Computed values

Crystal & System & Theory & Remark & ΔE$_{seg}$ for the lowest-energy segregation site, bulk IrAl substitutional reference (negative = attractive) [eV] \\
\hline
substitutional S at the Ir site of the Σ5 (310)[001] symmetric tilt grain boundary in CsCl-type IrAl & 1 solute atom per 0.85 nm² & RPBE & not checked against measurements; the solute relaxes over 1 Å off that site & -1.78 \\